Computed values

orthorhombic CaAuBi (space group Cmc2<sub>1</sub>, No. 36), neutral V<sub>Au</sub> center, simulation box of 24 atoms; SG4 (remark: doubtful: the average over energy may be far from the value at the Fermi level itself, and can even change the other way); DOS near E<sub>F</sub> (about ±0.4 eV) 0.173 states/eV per atom
trigonal Al<sub>6</sub>P<sub>5</sub>Sb (space group P3m1, No. 156), Zn<sub>Al</sub> center (site 5 of 6), 16.7% Zn doping; GGA-PBEsol; DOS near E<sub>F</sub> (about ±0.4 eV) 0.214 states/eV per atom
monoclinic Na<sub>2</sub>Li<sub>3</sub>SbO<sub>5</sub> (space group Cm, No. 8); SCAN (remark: doubtful: it includes the strain energy of another functional's geometry); E<sub>f</sub> -1.91 eV/atom
tetragonal Ag<sub>2</sub>ZnAsS<sub>4</sub> (space group I-4, No. 82), Si<sub>As</sub> center, sublattice concentration 1/4; DFT-LDA (remark: doubtful: it includes the strain energy of another functional's geometry); substitution energy -2.31 eV
MgCu2SnSe4 (space group P-42m), I substituting for Se, 12.5% I; AM05; DOS near E<sub>F</sub> (about ±0.4 eV) 0.195 states/eV per atom
SSb2SeTe (space group Cm), ultrathin sheet, 1 layer; SCAN+rVV10 (remark: doubtful); electron affinity (EA) 4.94 eV
Al2Se5 (space group C2/m), sheet, 1 layer; TASK; electron affinity (EA) 3.46 eV
cubic Ni<sub>3</sub>Ga<sub>7</sub> (space group Im-3m, No. 229), Pd<sub>Ni</sub> center, sublattice concentration 1/12; HSE; substitution energy -0.49 eV
hexagonal Sr<sub>3</sub>MnN<sub>3</sub> (space group P6<sub>3</sub>/m, No. 176), P<sub>N</sub> center, sublattice concentration 1/12; HSE (remark: doubtful: it includes the strain energy of another functional's geometry); substitution energy 0.20 eV
hexagonal SbSeCl (space group P6<sub>3</sub>mc, No. 186), atomically thin sheet, layer count 3; r²SCAN+D3(BJ) (remark: doubtful); VBM depth below vacuum 6.84 eV
trigonal HfZrTaS<sub>6</sub> (space group P312, No. 149); HSE12s; DOS near E<sub>F</sub> (about ±0.2 eV) 0.348 states/eV per atom
monoclinic PtPd<sub>8</sub>As<sub>2</sub> (space group C2/m, No. 12), (110) slab, thickness t = 7.7 Å; DFT-LDA; calculated bandgap 0.00 eV
wurtzite-stannite copper zinc tin sulfide, Nb<sub>Sn</sub> center, sublattice concentration 1/4; HSE (remark: doubtful: it includes the strain energy of another functional's geometry); substitution energy -0.85 eV
orthorhombic K<sub>2</sub>PdS<sub>2</sub> (space group Cmc2<sub>1</sub>, No. 36), (010) slab, thickness t = 11.5 Å; AM05 (remark: doubtful: it includes the strain energy of another functional's geometry); specific surface energy 0.53 J m-2
rhombohedral B<sub>7</sub>P<sub>3</sub>As<sub>2</sub>Sb<sub>2</sub> (space group R3m, No. 160); r²SCAN; calculated widest band gap in the vicinity of the Fermi level 0.290 eV; calculated E<sub>gap</sub> (HOMO-LUMO) 0.290 eV
tetragonal Rh<sub>2</sub>ZnGe (space group P4/mmm, No. 123), (110) slab, thickness t = 4.2 Å; r²SCAN; vacuum work function 4.75 eV
tetragonal GaAl<sub>2</sub>P<sub>2</sub>Sb (space group I-4m2, No. 119), Zn<sub>Al</sub> center, sublattice concentration 1/10; DD-r²SCANH; calculated E<sub>gap</sub> (HOMO-LUMO) 0.000 eV
Co3Ni3Cu (space group R3m); EAM (force field); C<sub>44</sub> 61.76 GPa; Hill-averaged Poisson ratio 0.313
tetragonal YbBi<sub>2</sub>O<sub>4</sub>I (space group P4/mmm, No. 123); PBEsol+D3(BJ); DOS near E<sub>F</sub> (about ±0.4 eV) 0.596 states/eV per atom
trigonal MnPdPtO<sub>6</sub> (space group P312, No. 149); B3PW91; maximum site-projected spin moment 2.994 μ_B
tetragonal GaB<sub>4</sub>P<sub>4</sub>Sb (space group I-4, No. 82), C<sub>P</sub> center, sublattice concentration 1/16; MACE-MPA-0 (machine-learned potential); substitution energy 1.51 eV
rhombohedral Ta<sub>2</sub>VC<sub>2</sub> (space group R-3m, No. 166), (11-20) slab, thickness t = 9.2 Å; HISS+SOC; calculated bandgap 0.00 eV
rhombohedral Ti<sub>4</sub>VAl<sub>2</sub>C<sub>3</sub> (space group R-3m, No. 166), Cl<sub>C</sub> center (next to 3 Ti and 3 V), sublattice concentration 1/12; GGA-PBEsol; DOS near E<sub>F</sub> (about ±0.4 eV) 0.444 states/eV per atom
monoclinic Zn<sub>7</sub>S<sub>6</sub>Se (space group Cm, No. 8), neutral S<sub>i</sub> center, simulation box of 28 atoms; revM11; calculated widest band gap in the vicinity of the Fermi level 7.892 eV; calculated E<sub>gap</sub> (HOMO-LUMO) 7.892 eV
tetragonal Rh<sub>3</sub>Ni (space group I4/mmm, No. 139), (100) slab, thickness t = 5.6 Å; PBEsol+DMFT; max. long-lived d moment (PM state) 0.328 μ_B; maximum short-time (τ = 0) d-shell moment 1.311 μ_B; quasiparticle mass enhancement 1/Z 1.531
Fe2P2O7 (space group C2/m); HSE12s; total magnetic moment per atom 0.73 Bohr magnetons per atom
Co2PtNi2 (space group I4/mmm), (110) surface, 7.3 Å film; r²SCAN; vacuum work function 4.86 eV
monoclinic La<sub>4</sub>Zn<sub>4</sub>SiGe<sub>3</sub> (space group C2, No. 5); r²SCAN; DOS near E<sub>F</sub> (about ±0.4 eV) 0.490 states/eV per atom; shear modulus (VRH average) 55.45 GPa; Young's modulus (Voigt–Reuss–Hill average) 133.6 GPa; maximum zone-centre vibrational frequency of the computational cell 328.1 cm-1; Hill-averaged Poisson ratio 0.204; longitudinal wave velocity of the polycrystalline aggregate 4.821 km s⁻¹
Zr2Ir2CoNiAl2 (space group P-4m2); GGA-PBEsol; DOS near E<sub>F</sub> (about ±0.4 eV) 0.567 states/eV per atom; spin polarisation near the Fermi level 12.05 %; maximum site-projected spin moment 1.049 μ_B
triclinic TiS<sub>2</sub>I<sub>2</sub> (space group P-1, No. 2), atomically thin sheet, layer count 2; HISS; electron affinity (EA) 4.58 eV
Fe6In2B (space group P-62m); GGA-PBEsol; volumetric mass density 8.259 g/cc; mean nearest-neighbor separation 2.281 Å; a 6.748 Å; c lattice constant 2.934 Å; mean bond length at the In site for 9-fold coordination 2.690 Å
Mo3ReS4Se4 (space group Pmm2), neutral missing selenium atom (next to 1 Mo and 2 Re), 24-atom cell, from the pure elements; r²SCAN+rVV10; formation enthalpy 1.82 eV